Task: estimate the CHGNet 0.3.0 (machine-learned potential) result for a (111)-oriented surface of fluorite-type neptunium dihydride (d_slab = 14.8 Å) (remark: not the ground state).
Answer: surface formation energy 0.63 J m⁻²

Q: What does GGA-PBEsol give for a (101̄0)-oriented surface of AlPt₅ (P6̄2m) (d_slab = 4.1 Å)?
A: The work function is 5.41 eV.

Q: What does r2SCAN+D3(BJ) give for a Ga substitutional on Si (Ga_Si) (site 3 of 4) in silicon dioxide (P2₁/c) (1-in-16 replacement) (remark: doubtful: it includes the strain energy of another functional's geometry)?
A: The substitutional energy is 6.19 eV.

Task: estimate the r²SCAN result for a Cu substitutional on Ni (Cu_Ni) in Cu3Au-type Ni₃Pt (1-in-24 replacement).
Answer: DOS near EF (about ±0.4 eV) 1.105 states/eV per atom, spin polarization P close to the Fermi level -71.61 %, total spin magnetic moment of the cell 22.34 μ_B and largest atomic spin magnetic moment 0.941 μ_B

Task: estimate the GGA-PBEsol result for a (101̄0)-oriented surface of Ti₅Si (R32) (d_slab = 8.6 Å).
Answer: DOS near EF (about ±0.2 eV) 1.277 states/eV per atom

Task: estimate the r2SCAN+SOC result for a (100)-oriented surface of Rh₅Ta₄ (I4/mmm) (d_slab = 8.4 Å).
Answer: work function 4.20 eV

Q: What does r²SCAN give for a neutral Se vacancy (site 4 of 4) in Pb5Sn2Se7 (Immm) (28-atom cell)?
A: The average nearest-neighbor outward relaxation at the defect site is -0.097 Å and the displacement d_max of the most displaced host atom is 0.205 Å.

Q: What does r²SCAN give for Sc₃AsTe₃ (P2₁/m)?
A: The DOS near EF (about ±0.4 eV) is 0.163 states/eV per atom.

Task: estimate the DFT-LDA result for a (110)-oriented surface of Ga₂PdMn (P4/mmm) (d_slab = 7.9 Å).
Answer: work function 4.79 eV

Q: What does r²SCAN give for a Ge substitutional on Al (Ge_Al) (next to 3 P and 1 Sb) in ordered Ga₀.₅Al₀.₅P₀.₇₅Sb₀.₂₅ (P3m1) (12.5% Ge substitution) (remark: doubtful: the moment doesn't fit the electron count, so bands are partly filled on this k-mesh)?
A: The total spin magnetic moment of the cell is 0.556 μ_B and the largest atomic spin magnetic moment is 0.089 μ_B.

Task: estimate the rev-vdW-DF2 result for a (101̄0)-oriented surface of Rh₄VMg₃ (R3̄m) (d_slab = 3.7 Å).
Answer: computed E_gap 0.00 eV

Q: What does HSE give for Ga₆In₆PN₉As₂ (Pm) (two dopants in close proximity) (remark: doubtful: it includes the strain energy of another functional's geometry)?
A: The energy of the pair relative to the two isolated defects is -0.150 eV.

Task: estimate the GGA-PBEsol result for Cd substituting for Ca in CaSi2 (I41/amd) (1 in 18).
Answer: substitutional energy 3.02 eV

Q: What does rev-vdW-DF2 give for GaAlIn₆Ba (P4mm) (remark: doubtful: it includes the strain energy of another functional's geometry)?
A: The enthalpy of formation is -0.14 eV atom⁻¹.

Task: estimate the GGA-PBEsol result for barium metasilicate (R3̄m).
Answer: stiffness matrix element C44 73.23 GPa, Poisson's ratio (Hill) 0.238, longitudinal wave speed cL in a polycrystal 6.691 km s⁻¹, S-wave velocity of the polycrystalline material 3.921 km s⁻¹ and Debye characteristic temperature from elastic data 570.4 K

Task: estimate the SevenNet-0 (machine-learned potential) result for Hg₄BeS₅ (I4̄).
Answer: mean atomic volume 23.8 Å³ per atom